Calculated properties

2H-MoSe2 (P63/mmc) with Nb on 2% of the Mo sites (3.2×10²⁰ cm⁻³), bulk layered crystal, periodic array of neutral dopants, at the undoped r2SCAN+rVV10 lattice, no spin-orbit coupling by TASK on r2SCAN+rVV10 geometries (remark: not checked against measurements) => number of free holes per dopant atom 1